DFT results

Task: estimate the ωB97X-D3(BJ) result for gaseous BMeI⁺ (singlet, cation of: iodo(methyl)boron).
Answer: zero-point energy 1.070 eV, lowest harmonic wavenumber 260 cm-1 and highest harmonic wavenumber 3114 cm-1

Q: What does ωB97X-D3(BJ) give for gaseous Zr(OEt)⁻ (triplet, anion of: ethoxozirconium)?
A: The zero-point energy is 1.878 eV.